{"formula": "WMoS₃Se", "sg": "P3m1", "case": "uniaxial strain ε = -4.5% along [0001]", "xc": "GFN1-xTB (tight binding)", "remark": "doubtful: it relaxed to a cell whose proportions differ from the given one's by over 8%", "calculated E_gap [eV]": 0.56}
{"formula": "SiO2", "sg": "P6522", "case": "+1.5% uniaxial strain along [0001], other dimensions held", "xc": "HSE06", "calculated E_gap [eV]": 7.31, "observed": "unstrained SiO2 (quartz, P3121): band gap = 9.0 eV (approximate)"}
{"formula": "Cd₂AsCl", "sg": "R3̄m", "case": "P = 4 GPa", "xc": "GGA-PBE", "calculated E_gap [eV]": 0.00}
{"formula": "Mn-Co-Ni compound MnCoNi₂", "sg": "Pmmm", "case": "-0.8% isotropic strain within the (001) plane", "xc": "PW91", "remark": "not the ground state", "calculated E_gap [eV]": 0.00}